amorphous In-Ga-Zn oxide (In:Ga:Zn = 10:1:1), O atom (neighbours In at 2.12 Å (which has 5 O), In at 2.18 Å (6 O), In at 2.26 Å (6 O); 2.78 Å from the defect) at interstitial H (charge -1; as H on metal; nearest metals In at 1.9 Å, In at 2.3 Å, In at 2.9 Å, Ga at 3.1 Å and Ga at 3.4 Å) by HSE06 ΔSCF on r²SCAN geometries (remark: not checked against measurements; a learned potential made the glass; usually not the lowest form at this charge; without the cell's charged background, about 0.2 eV higher per unit of positive charge) => O 1s binding energy relative to the average for oxygen in the defect-free film -0.44 eV
low-cristobalite SiO2 (101) facet carrying trimethylsilyloxy groups at 2.4/nm² and OH at 2.4/nm², O atom (in C5H2F6O2; bonded to C, and to Si of the surface; accepting an H bond from O) of reacted hexafluoroacetylacetone (enol) (turned into C6H5F6O2 (with CH3 from the slab, on Si)), adsorbate coverage of 0.61 per nm² by PBEsol ΔSCF on r²SCAN+rVV10 geometries (remark: not checked against measurements; one of several forms of this termination; other products may be lower) => core-level O 1s binding-energy shift (relative to O bonded to C in gaseous Hhfac) -1.56 eV
amorphous InGaZnO4 of low density (4.75 g/cm³), O atom (neighbours Ga at 1.82 Å (which has 3 O), Zn at 1.94 Å (4 O), In at 2.07 Å (5 O); 2.84 Å from the defect) at an O vacancy (charge 0; the missing O was bonded to 2 In and 1 Ga; nearest metals In at 1.7 Å, Ga at 1.7 Å, In at 1.8 Å, Zn at 3.4 Å and In at 3.8 Å) by LAK ΔSCF on r²SCAN geometries (remark: not checked against measurements; a learned potential made the glass) => O 1s binding energy relative to the average for oxygen in the defect-free film 0.02 eV
amorphous oxide with a metal composition of In:Ga:Zn = 2:2:1, O atom (neighbours Zn at 1.89 Å (which has 4 O), In at 2.05 Å (6 O), In at 2.12 Å (6 O)), pristine structure from quench run 3 by r²SCAN ΔSCF (remark: not checked against measurements; a learned potential made the glass) => O 1s binding energy relative to the average for oxygen in the defect-free film -0.83 eV
amorphous In-Ga-Zn oxide (In:Ga:Zn = 2:1:1), O atom (neighbours Ga at 1.84 Å (which has 4 O), Zn at 1.92 Å (4 O), In at 2.17 Å (6 O), In at 2.59 Å (5 O); 2.63 Å from the defect) at an O vacancy (charge 0; the missing O was bonded to 2 In and 1 Ga; nearest metals In at 1.6 Å, In at 1.8 Å, In at 2.7 Å, Ga at 2.8 Å and Ga at 3.4 Å) by r²SCAN ΔSCF (remark: not checked against measurements; a learned potential made the glass) => O 1s binding energy relative to the average for oxygen in the defect-free film 0.47 eV
fluorinated monoclinic HfO2(-111) with a surface F density of 18.3 × 10¹⁴ cm⁻², O atom (bonded to H and C; donating an H bond to F) of intact adsorbed acetic acid, adsorbate coverage of 0.76 per nm² by PBEsol ΔSCF on r²SCAN+rVV10 geometries (remark: not checked against measurements; the surface is metastable, as it has a lower form; a bond of the surface opens) => binding-energy shift ΔE_b of the O 1s photoemission peak, taking O attached to both H and C in gas-phase AcOH as zero 0.41 eV
Al2O3 film on the GaN(0001) substrate, O atom (bonded to 1 H at 0.97 Å and 2 Al at 1.85 to 2.05 Å; bonded to the added H; 3.9 Å into the amorphous Al2O3 from the interface at the N face (000-1) of GaN) at interstitial H (charge +1; 3.5 Å into the amorphous Al2O3 from the interface at the N face (000-1) of GaN) in a stack by PBEsol ΔSCF on HSE06 geometries (remark: atoms' shifts narrowly missed their lab check; one small model of the interface; the glass has partly ordered; includes a wider rearrangement of the stack) => E_B − ⟨E_B⟩ for O 1s (average taken inside the amorphous Al2O3 without the defect) 1.20 eV, initial-state O 1s CLS vs. the mean line of the defect-free a-Al2O3 interior 1.12 eV, total minus initial-state O 1s BE shift, both measured from the mean line inside the amorphous Al2O3 with the defect absent 0.08 eV
Si(001) with an overlayer of SiO2 (model 2), O atom (bonded to 2 Si at 1.61 to 1.62 Å with an angle of 135°; 3.0 Å from the defect's centre; 3.1 Å into the amorphous SiO2 from the interface) at an O vacancy with added 2 F (charge 0; 0.4 Å into the amorphous SiO2 from the interface) in a stack by HSE06 ΔSCF (remark: atoms' shifts narrowly missed their lab check; one small model of the interface) => E_B − ⟨E_B⟩ for O 1s (average taken inside the amorphous SiO2 without the defect) 0.18 eV
uncovered (0001) face of ruthenium, O atom (bonded to C and Hf, and to Ru of the surface; one of 3 alike) of intact adsorbed Hf(OMe)4, adsorbate coverage of 0.99 per nm² by RPBE ΔSCF on r²SCAN+rVV10 geometries (remark: not checked against measurements) => core-level O 1s binding-energy shift (relative to O bonded to C and Hf in gaseous Hf(OMe)4, after adding the adsorbate-free surface's work function) -0.79 eV
(100)-oriented orthorhombic Hf0.5Zr0.5O2 on amorphous SiO2, O atom (bonded to 2 Zr at 2.06 to 2.23 Å and 2 Hf at 2.26 to 2.35 Å; 2.2 Å from the defect's centre; 2.4 Å into the orthorhombic Hf0.5Zr0.5O2 from the interface) at an O vacancy (charge +1; spin moment 1 μB; 3.0 Å into the orthorhombic Hf0.5Zr0.5O2 from the interface) in a stack by HSE06 ΔSCF (remark: atoms' shifts narrowly missed their lab check; one small model of the interface; the alloy is an ordered stand-in; the mean of any spin-split line) => O 1s core-level shift (CLS) referenced to the same atom in the defect-free cell 0.18 eV
SiO2 on Si0.75Ge0.25(110) biaxially strained to the Si lattice constant, O atom (bonded to 1 H at 0.96 Å and 1 Si at 1.61 Å with an angle of 123°; 5.7 Å into the amorphous SiO2 from the interface) in a stack by r²SCAN ΔSCF on HSE06 geometries (remark: atoms' shifts narrowly missed their lab check; one small model of the interface) => oxygen 1s binding energy minus its average over the interior of the amorphous SiO2 layer 0.31 eV
adsorbate-free CoSi2(111) cut to expose an intact Si-Co-Si sandwich layer, O atom (bonded to C, and to Si of the surface) of intact adsorbed CF3COOH, adsorbate coverage of 0.91 per nm² by PBEsol ΔSCF on r²SCAN+rVV10 geometries (remark: not checked against measurements; at best metastable, as a reacted form is lower) => O 1s core-electron binding energy shift (ΔCEBE) relative to O bound to C in an isolated CF3COOH molecule once the adsorbate-free substrate's work function is added -2.31 eV
amorphous In-Ga oxide (In:Ga = 1:1), hydroxyl's O at interstitial H (charge -1; with two electrons trapped on metals) by HSE06 ΔSCF on r²SCAN geometries (remark: a learned potential made the glass; without the cell's charged background, about 0.2 eV higher per unit of positive charge; some sites may ionize in a larger cell; some sites aren't minima in HSE06; most sites include a lasting rearrangement of the glass; most sites are probably less stable than at charge +1) => O 1s core-level binding energy shift relative to the O average in the defect-free film, averaged over the 3 sites bonded to 1 In and 2 Ga 1.13 eV
amorphous oxide with a metal composition of In:Ga:Zn = 5:1:3, O atom (neighbours Zn at 1.95 Å (which has 4 O), In at 2.14 Å (6 O), In at 2.17 Å (5 O), In at 2.19 Å (6 O); 2.89 Å from the defect) at an O vacancy holding two H (charge 0; as two H on metals; the missing O was bonded to 2 In and 1 Zn; nearest metals In at 2.1 Å, In at 2.1 Å, Zn at 2.2 Å, In at 3.2 Å and Zn at 3.2 Å) by HSE06 ΔSCF on r²SCAN geometries (remark: not checked against measurements; a learned potential made the glass) => O 1s binding energy relative to the average for oxygen in the defect-free film -0.09 eV
(OH + H)/Si0.5Ge0.5(100) (Si–OH and Ge–H on each dimer, alternate sides of the row), O atom (in CO2; bonded to C; accepting an H bond from O) of reacted CO2 (inserted into a surface Ge-Si bond), adsorbate coverage of 0.82 per nm² by r²SCAN ΔSCF on r²SCAN+rVV10 geometries (remark: not checked against measurements; one random arrangement of the alloy; other products may be lower; less sure, as electrons probably drifted into a level that the hole pulls down) => O 1s core-electron binding energy shift (ΔCEBE) relative to O bound to C in an isolated CO2 molecule -5.53 eV, final-state contribution to the O 1s core-level shift relative to O bonded to C in gas-phase CO2 -3.53 eV
disilicon dinitride oxide (space group Cmc21), C_N defect, charge -1, atom: O with 2 Si at 1.60 to 1.65 Å, 2.8 Å from the defect by r²SCAN ΔSCF (remark: such values missed their lab check) => O 1s XPS chemical shift relative to the defect-free host -1.00 eV, O 1s BE shift due to initial-state effects, relative to the perfect lattice -0.94 eV, core-hole screening component of the oxygen 1s XPS chemical shift vs. the defect-free crystal -0.06 eV